Formula	Symmetry	Case	Functional	Result
double perovskite Sr2ZnUO6	-	-	HSE	calculated electronic band gap 3.7 eV
Ag2MgSiS4	Pc, no. 7	neutral S vacancy, S-rich	r2SCAN+rVV10	defect formation energy 2.7 eV